Calculated properties

PBEsol+D3 run on hcp Au, under biaxial strain of +1% in the (112̄0) plane, other dimensions fixed (remark: doubtful) finished: density of states within about 0.2 eV of the Fermi level = 0.317 states/eV per atom
RPBE run on CaF2-type NiSi₂ finished: density of states within about 0.2 eV of the Fermi level = 0.307 states/eV per atom, mean Fermi velocity = 6.905 10⁵ m/s
GGA-PBE run on trigonal MoTiCN in P3m1, +1% [11̄00] uniaxial strain, lateral dimensions fixed finished: density of states within about 0.2 eV of the Fermi level = 0.374 states/eV per atom, energy relative to the unstrained cell = 1.550 meV/atom, uniaxial stress, positive in tension = 5.000 GPa
GGA-PBE run on orthorhombic NbTaHfN₃ in Imm2 finished: density of states within about 0.2 eV of the Fermi level = 0.302 states/eV per atom